Computed values

1. NaGaGeSeS3 [No. 1]: B3LYP energy of mixing from NaGaGeS4 and NaGaGeSe4 in the I-4 structure 1.07 meV/atom